{"compound": "Bi₃SbO₂S₄", "system": "ultrathin sheet", "method": "HSE06+D3(BJ)", "remark": "doubtful: it includes the strain energy of another functional's geometry", "mixing energy relative to isostructural Sb₂OS₂ and Bi₂OS₂ sheets [meV per atom]": -22.48}